First-principles data

With r2SCAN + transition-state theory, we obtain for H_i in amorphous In₂O₃ (N = 180 atoms, sample 6) (remark: a learned potential made the glass; not checked against measurements) a ratio of the proton's diffusivity to the deuteron's (at 100 °C) of 1.9, a ratio of the proton's diffusivity to the deuteron's (at 200 °C) of 1.6, a ratio of the proton's diffusivity to the deuteron's (at 300 °C) of 1.5 and a ratio of the proton's diffusivity to the deuteron's (at 400 °C) of 1.4.
With r2SCAN + transition-state theory, we obtain for interstitial H in amorphous In-Ge oxide (In:Ge = 5:1) (155-atom sample no. 4) (remark: a learned potential made the glass; not checked against measurements) a ratio of the proton's diffusivity to the deuteron's (at 100 °C) of 1.5, a ratio of the proton's diffusivity to the deuteron's (at 200 °C) of 1.4, a ratio of the proton's diffusivity to the deuteron's (at 300 °C) of 1.4 and a ratio of the proton's diffusivity to the deuteron's (at 400 °C) of 1.4.